1. ZnTe (F-43m, No. 216), +2.4% uniaxial strain along [001]: r²SCAN calculated density 5.573 g cm⁻³, average nearest-neighbour interatomic distance 2.654 angstrom, minimum distance from Te to its nearest neighbors 2.654 angstrom, longest Te–X distance (X = first-shell neighbor) 2.654 angstrom, ⟨ε_⊥⟩ -0.824 %; vs experiment: unstrained ZnTe (sphalerite, F-43m): density = 5645 kg/m³
2. Sr2IrPtIn4 (Amm2): r²SCAN average DOS within approximately ±0.2 eV of the Fermi level 0.413 states/eV per atom
3. SrFeF6 (R-3, No. 148): PBEsol+U magnetic moment 0.50 μB per atom
4. Ta2NbRu (Fm-3m, No. 225): r²SCAN λ_e-ph 0.297, average distance an electron travels between collisions at 300 K 10.38 nm